DFT results

Calculations on a neutral N monovacancy (V(N)) (next to 2 Hf, 2 Ti and 2 Zr) in ordered Hf₀.₃₇₅Zr₀.₃₇₅Ti₀.₂₅N [Cm, #8] (48-atom host supercell) with HSE06 yield a density of states within about 0.4 eV of the Fermi level of 0.301 states/eV per atom. With PBEsol, we obtain for Mo incorporated on the Mn sublattice (Mo(Mn)) in MnGa₂ intermetallic [P4/mmm, #123] (12.5% Mo-doped) a density of states within about 0.4 eV of the Fermi level of 0.501 states/eV per atom, a spin polarisation near the Fermi level of 2.44 %, a net spin moment of the cell of 8.002 μB and a largest spin moment on one atom of 1.927 μB. Calculations on a neutral Ge monovacancy (V(Ge)) in Ag₃GeS₄ [Pmn2₁, #31] (32-atom host supercell) with SOGGA yield a density of states within about 0.4 eV of the Fermi level of 0.462 states/eV per atom. Calculations on neutral antisite Pd on the Y sublattice (Pd(Y)) (next to 6 In, 1 Pd and 7 Rh) in Y₂Rh₃PdIn₂ intermetallic [P3m1, #156] (32-atom host supercell) with HISS yield a density of states within about 0.4 eV of the Fermi level of 0.402 states/eV per atom. Calculations on LuCuCoAsP [C222₁, #20] with r2SCAN yield a density of states within about 0.4 eV of the Fermi level of 0.344 states/eV per atom and an energy of mixing from LuCuCoP2 and LuCuCoAs2 in the I-4m2 structure of 5.294 meV/atom. With PBEsol, we obtain for a neutral Cu monovacancy (V(Cu)) (site 4 of 4) in Cu₉ZnGa₂ intermetallic [P4/mmm, #123] (48-atom host supercell) a density of states within about 0.4 eV of the Fermi level of 0.294 states/eV per atom. With HISS, we obtain for PdCoO₂ delafossite a density of states within about 0.4 eV of the Fermi level of 0.074 states/eV per atom. Calculations on neutral antisite Hf on the Co sublattice (Hf(Co)) in hafnium cobalt silicide HfCoSi [Pnma, #62] (24-atom host supercell) with PBEsol yield a density of states within about 0.4 eV of the Fermi level of 0.689 states/eV per atom. Calculations on VSiGe [P3₂12, #153] with AM05 yield a density of states within about 0.4 eV of the Fermi level of 0.492 states/eV per atom. Calculations on a neutral Mg interstitial in SrMg8Ir4 [I4/mmm] (52-atom cell) with r²SCAN+SOC yield a density of states within about 0.4 eV of the Fermi level of 0.531 states/eV per atom. Calculations on Sb incorporated on the Ti sublattice (Sb(Ti)) in ordered Hf₀.₅Ti₀.₅SSe [P2/m, #10] (on 1 of 4 sublattice sites) with r²SCAN+D3(BJ) yield a density of states within about 0.4 eV of the Fermi level of 0.203 states/eV per atom. Calculations on Bi incorporated on the Sn sublattice (Bi(Sn)) in YZnSn intermetallic [P6₃/mmc, #194] (on 1 of 12 sublattice sites) with PBEsol yield a density of states within about 0.4 eV of the Fermi level of 0.240 states/eV per atom. With PBEsol, we obtain for Ta incorporated on the Cu sublattice (Ta(Cu)) in Au₃Cu intermetallic [Pm3̄m, #221] (on 1 of 8 sublattice sites) a density of states within about 0.4 eV of the Fermi level of 0.421 states/eV per atom. With r2SCAN, we obtain for Mg incorporated on the Ti sublattice (Mg(Ti)) in titanium tantalum aluminum carbide TiTa₅Al₂C₄ [P3m1, #156] (on 1 of 4 sublattice sites) a density of states within about 0.4 eV of the Fermi level of 0.274 states/eV per atom. With r2SCAN, we obtain for Si incorporated on the C sublattice (Si(C)) (6-fold site) in uranium chromium carbide UCrC₂ [Pnma, #62] (on 1 of 16 sublattice sites) a density of states within about 0.4 eV of the Fermi level of 0.962 states/eV per atom. Calculations on Li incorporated on the Zn sublattice (Li(Zn)) (8-fold site) in Ca₂Ag₄Zn₃Al intermetallic [C222, #21] (on 1 of 9 sublattice sites) with r²SCAN+SOC (remark: doubtful) yield a density of states within about 0.4 eV of the Fermi level of 0.401 states/eV per atom.